DFT results

SrV2O4 (Pmmn, #59) / r2SCAN+U / electron DOS mass mde 5.8 m₀ / NC (300 K) 3.5e+20 cm^-3 / CB1–CB2 separation within the CBM spin channel 0.04 eV / valence-band hole effective mass 3.7 m₀ / hole density-of-states effective mass 5.3 m₀ / Nv at 300 K 3.1e+20 cm^-3
I2BrCl (Cmc21, #36) / r2SCAN+rVV10 / electron DOS mass mde 5.3 m₀ / NC (300 K) 3e+20 cm^-3 / gap to the next-higher conduction band 0.00 eV / valence-band hole effective mass 2.9 m₀ / hole density-of-states effective mass 6.1 m₀ / Nv at 300 K 3.8e+20 cm^-3
Rb4AsH (C2/c) / r2SCAN+rVV10 / electron DOS mass mde 1.1 m₀ / NC (300 K) 3e+19 cm^-3 / gap to the next-higher conduction band 0.71 eV / valence-band hole effective mass 3.6 m₀ / hole density-of-states effective mass 7.1 m₀ / Nv at 300 K 4.8e+20 cm^-3
CsLiWO4 (Cc) / r2SCAN / electron DOS mass mde 0.59 m₀ / NC (300 K) 1.1e+19 cm^-3 / gap to the next-higher conduction band 0.41 eV / valence-band hole effective mass 6.7 m₀ / hole density-of-states effective mass 8.1 m₀ / Nv at 300 K 5.7e+20 cm^-3
gamma-UO3 (I41/amd, #141) / r2SCAN / electron DOS mass mde 12 m₀ / NC (300 K) 1e+21 cm^-3 / gap to the next-higher conduction band 0.00 eV / valence-band hole effective mass 16 m₀ / hole density-of-states effective mass 15 m₀ / Nv at 300 K 1.5e+21 cm^-3
ZnTi(SO4)3 (R3c) / r2SCAN / electron DOS mass mde 10 m₀ / NC (300 K) 8e+20 cm^-3 / gap to the next-higher conduction band 0.00 eV / valence-band hole effective mass 23 m₀ / hole density-of-states effective mass 28 m₀ / Nv at 300 K 3.7e+21 cm^-3
CdI2-type SiS2 (P-3m1) / r2SCAN+rVV10 / electron DOS mass mde 2.4 m₀ / NC (300 K) 9.1e+19 cm^-3 / gap to the next-higher conduction band 3.51 eV / valence-band hole effective mass 0.59 m₀ / hole density-of-states effective mass 4.0 m₀ / Nv at 300 K 2e+20 cm^-3
Ac3Tc2O10 (C2/m) / r2SCAN / electron DOS mass mde 3.1 m₀ / NC (300 K) 1.4e+20 cm^-3 / CB1–CB2 separation within the CBM spin channel 0.09 eV / valence-band hole effective mass 9.3 m₀ / hole density-of-states effective mass 10 m₀ / Nv at 300 K 8.4e+20 cm^-3
K2WF6 (P42/mnm, #136) / r2SCAN+U / electron DOS mass mde 18 m₀ / NC (300 K) 1.9e+21 cm^-3 / CB1–CB2 separation within the CBM spin channel 0.00 eV / opposite-spin CB edge relative to the overall CB minimum 0.97 eV / hole density-of-states effective mass 16 m₀ / Nv at 300 K 1.6e+21 cm^-3
RbGeIBr2 (P21/m, #11) / r2SCAN+rVV10 / electron DOS mass mde 0.93 m₀ / NC (300 K) 2.2e+19 cm^-3 / gap to the next-higher conduction band 0.19 eV / valence-band hole effective mass 4.4 m₀ / hole density-of-states effective mass 7.0 m₀ / Nv at 300 K 4.7e+20 cm^-3
Na2AgYF6 (P21/c, #14) / r2SCAN / electron DOS mass mde 0.66 m₀ / NC (300 K) 1.3e+19 cm^-3 / gap to the next-higher conduction band 1.22 eV / valence-band hole effective mass 9.0 m₀ / hole density-of-states effective mass 12 m₀ / Nv at 300 K 1.1e+21 cm^-3
CaYBiSe4 (P2/m, #10) / r2SCAN+rVV10 / electron DOS mass mde 0.96 m₀ / NC (300 K) 2.4e+19 cm^-3 / gap to the next-higher conduction band 0.86 eV / valence-band hole effective mass 0.52 m₀ / hole density-of-states effective mass 0.65 m₀ / Nv at 300 K 1.3e+19 cm^-3